Simulation summary

[PET-OMat-S (machine-learned potential)] Ni2Co2Fe (No. 139) (remark: without LO-TO splitting): highest zone-center phonon = 276 cm⁻¹
[PBEsol] CdO (001) (No. 225), 4.7 Å film: density of states within about 0.2 eV of the Fermi level = 0.073 states/eV per atom
[PET-OMAD-S (machine-learned potential)] Zn2Al5 (C2/m), Sn substituting for Zn, under +1.5% of biaxial strain in the (001) plane ({311} on the underlying cubic axes), 1 in 10: substitution energy = 0.32 eV
[LDA] alpha-cristobalite SiO2 (P41212), (001) surface, 10.6 Å film: surface energy = 2.35 J/m²; vs experiment: SiO2 (phase not stated): mean surface energy 0.3 J/m²
[PBEsol] ordered Al0.25In0.75Se, freestanding sheet: ionization energy = 5.43 eV
[SevenNet-0 (machine-learned potential)] Sn2MgSSe2 (No. 164), neutral Sn-on-S antisite defect (Sn(S)), 24-atom cell, from the pure elements: formation energy = 1.31 eV
[HSE06@PBE] ordered Cs0.5Rb0.5F (11-20) (No. 166), 8.4 Å film: electron affinity = 0.74 eV
[r2SCAN] Al2GaAs3, thin (100)-oriented layer, about 10 Å thick ({110} on the underlying cubic axes): electron affinity = 4.35 eV